DFT results

Compound; Symmetry; Case; Method; Remark; Result
Zr3NiO; No. 63; (010) in-plane biaxial strain of +1.5%; PET-OMAD-S (machine-learned potential); without LO-TO splitting; highest zone-center phonon 467 cm⁻¹
In3GaNSb3; No. 6; -; r²SCAN; -; volume 27.9 Å³ per atom
PtVTe3S; No. 156; -; r2SCAN+D3(BJ); without LO-TO splitting; highest zone-center phonon 237 cm⁻¹
SrLiZn; No. 129; fixed SrMgZn cell; PET-OMat-S (machine-learned potential); without LO-TO splitting; highest zone-center phonon 269 cm⁻¹
RhAl5; No. 140; -; r²SCAN; -; "lattice constant a 6.387 Å; lattice constant c 9.668 Å; density 4.005 g/cm³; mean distance to the nearest neighbour 2.557 Å"
La3Au3SbAs2H3; No. 146; -; r2SCAN0; -; calculated band gap 1.53 eV
CdTa2O6; No. 12; -; r²SCAN; -; volume 13.3 Å³ per atom
Ba3GeO5; No. 215; -; r2SCAN+rVV10; -; formation energy -2.76 eV per atom